Within HSE06, the (100) monoclinic Pd8AgZn2 surface [C2/m] (13.1 Å thick layer) is found to have a WF of 4.7 eV. the (11-20) rhombohedral Ti2V2CN3 surface [R-3m] (4.4 Å thick layer) was studied in LDA, where its WF equals 4.2 eV. Within HSE06, the (100) tetragonal La2RhAl4Ge2 surface [I4/mmm] (8.5 Å thick layer) is found to have a WF of 3.6 eV. A two-dimensional crystal of monoclinic HfTi2VSe8 [P2/m] (1L nanosheet) was studied in rVV10, where its WF equals 5.6 eV. the (100) orthorhombic AuSn surface [Pnma] (13.0 Å thick layer) was studied in r²SCAN+rVV10, where its WF equals 4.6 eV. Within PBEsol, the (10-10) surface of Mg3Y3Cu2Ga [P-62m] (12.9 Å film) is found to have a WF of 3.2 eV. Within PBEsol, the (11-20) surface of Ti4Co3Pd [R-3m] (4.2 Å film) is found to have a WF of 4.1 eV. the (11-20) rhombohedral Ti2InS surface [R3m] (6.7 Å thick layer) was studied in PBEsol, where its WF equals 4.1 eV.